First-principles data

Within DFT (LDA), the (110) face of AlN (aluminium nitride) (Fm-3m) (7.2-Å-thick slab) (remark: doubtful: it includes the strain energy of another functional's geometry) is found to have a specific surface energy of 3.83 J/m2.
the NiPd2IrGe2(001) surface (P-4m2) (12.9-Å-thick slab) was studied in DFT (LDA) (remark: doubtful: it includes the strain energy of another functional's geometry), where its specific surface energy equals 1.57 J/m2.
Within PW91, the beta-gallium sesquioxide(100) surface (C2/m) (11.9-Å-thick slab) (remark: doubtful: it includes the strain energy of another functional's geometry) is found to have a specific surface energy of 0.45 J/m2.
the K2ClBr(11-20) surface (R-3m) (6.9-Å-thick slab) was studied in CHGNet 0.3.0+D3(BJ) (machine-learned potential), where its specific surface energy equals 0.34 J/m2.
The (11-20) surface of rhombohedral LaAlO3 (R-3c) (8.0 Å film) was studied in PET-OMat-S (machine-learned potential), where its specific surface energy equals 1.14 J/m2.
the AlIn2Sb2As(11-20) surface (P3m1) (6.6-Å-thick slab) was studied in DFT-PBEsol, where its specific surface energy equals 0.54 J/m2.
Within DFT-PBEsol, the cubic sodium tetraselenoantimonate(001) surface (14.8-Å-thick slab) is found to have a specific surface energy of 0.24 J/m2.
The (010) surface of PdNiGeSi (Pmn21) (11.4 Å film) was studied in DFT-PBE, where its specific surface energy equals 1.27 J/m2.
the Zr2CN(11-20) surface (R-3m) (8.2-Å-thick slab) was studied in DFT-PBEsol, where its specific surface energy equals 3.19 J/m2.
the AlGaIn2N4(11-20) surface (P3m1) (6.7-Å-thick slab) was studied in PET-OMat-S (machine-learned potential), where its specific surface energy equals 1.27 J/m2.
the Sc2YLaO6(010) surface (Cm) (6.8-Å-thick slab) was studied in DFT (LDA), where its specific surface energy equals 1.39 J/m2.
Within DFT-PBEsol, the Al4ZnNi(100) surface (I422) (9.1-Å-thick slab) is found to have a specific surface energy of 1.28 J/m2.
the Ag2Au(10-11) surface (P-3m1) (9.6-Å-thick slab) was studied in revPBE (remark: doubtful: it includes the strain energy of another functional's geometry), where its specific surface energy equals 0.59 J/m2.
Within DFT-r2SCAN, the (0001) surface of hexagonal La2O3 (P-3m1) (6.0 Å film) (remark: doubtful: it includes the strain energy of another functional's geometry) is found to have a specific surface energy of 0.77 J/m2.
the AlGa2NAs2(100) surface (Imm2) (3.7-Å-thick slab) was studied in PET-OMat-S (machine-learned potential), where its specific surface energy equals 0.46 J/m2.
Within DFT-PBEsol, the (11-20) surface of SnGe2SeTe2 (P3m1) (4.2 Å film) (remark: doubtful: it includes the strain energy of another functional's geometry) is found to have a specific surface energy of 0.29 J/m2.
the SnSiO4(100) surface (P-421m) (4.5-Å-thick slab) was studied in DFT (LDA) (remark: doubtful: it includes the strain energy of another functional's geometry), where its specific surface energy equals 0.94 J/m2.
Within PET-OMAD-S (machine-learned potential), the (11-20) surface of Ag2GaSn (P-6m2) (4.8 Å film) is found to have a specific surface energy of 0.64 J/m2.
The (11-20) surface of wurtzite InN (P63mc) (3.6 Å film) was studied in PET-OMAD-S (machine-learned potential), where its specific surface energy equals 1.22 J/m2.
Within DFT-PBEsol, the orthorhombic perovskite strontium hafnium oxide(100) surface (Pnma) (11.6-Å-thick slab) is found to have a specific surface energy of 1.35 J/m2.
Within PET-MAD-S 1.6 (machine-learned potential), the B20 nickel monosilicide(001) surface (P213) (4.5-Å-thick slab) is found to have a specific surface energy of 1.11 J/m2.
the bct indium metal(110) surface (9.7-Å-thick slab) was studied in DFT-r2SCAN, where its specific surface energy equals 0.36 J/m2. Experiment gives In (I4/mmm) a mean surface energy of 0.6 J/m².
the rock salt titanium(IV) carbide(001) surface (8.6-Å-thick slab) was studied in BLYP, where its specific surface energy equals 1.27 J/m2. Experiment gives TiC (Fm-3m) a mean surface energy of 1.19 J/m² (polycrystal).
The (110) surface of RuIr (P4/mmm) (9.5 Å film) was studied in DFT-PBE (remark: doubtful: it includes the strain energy of another functional's geometry), where its specific surface energy equals 3.08 J/m2.
the AlInCu(110) surface (F-43m) (6.5-Å-thick slab) was studied in PET-OMAD-S (machine-learned potential), where its specific surface energy equals 1.02 J/m2.
Within BLYP, the (010) surface of Zr3WRu2Si3 (Amm2) (11.9 Å film) (remark: doubtful: it includes the strain energy of another functional's geometry) is found to have a specific surface energy of 1.98 J/m2.
The (111) surface of Ca2Si (Fm-3m) (4.1 Å film) was studied in DFT-PBEsol (remark: doubtful: it includes the strain energy of another functional's geometry), where its specific surface energy equals 0.55 J/m2.
the CdSiNSb(11-20) surface (P3m1) (7.8-Å-thick slab) was studied in SevenNet-0 (machine-learned potential), where its specific surface energy equals 0.28 J/m2.
Within EAM (force field), the β-Pd3Mg(111) surface (Pm-3m) (6.8-Å-thick slab) is found to have a specific surface energy of 1.09 J/m2.
Within DFT-PBEsol, the Al3Ga2As4Sb(11-20) surface (R3m) (4.1-Å-thick slab) is found to have a specific surface energy of 0.56 J/m2.
the ZrHfN2(001) surface (I41/amd) (9.0-Å-thick slab) was studied in DFT-PBE (remark: doubtful: it includes the strain energy of another functional's geometry), where its specific surface energy equals 1.43 J/m2.
Within DFT-PBEsol, the (110) surface of B2 NiAl (Pm-3m) (8.2 Å film) (remark: doubtful: it includes the strain energy of another functional's geometry) is found to have a specific surface energy of 1.84 J/m2.